HSE run on tetragonal IrNi2Ta in P4/mmm finished: calculated band gap = 0.00 eV
PBEsol+SOC run on cubic Ru3V in Pm-3m finished: density of electronic states g(E) within roughly 0.2 eV on either side of the Fermi level = 1.187 states/eV per atom